Calculated properties

When triclinic BaGa2Ni3 (P-1) is calculated with GGA-PBEsol, the lowest optical phonon frequency at Γ (imaginary shown as negative) is 60.12 cm-1. We ran GGA-PBEsol on rhombohedral AgMgSc4Zn2 (R-3m) and found that its lowest optical phonon frequency at Γ (imaginary shown as negative) is 63.89 cm-1.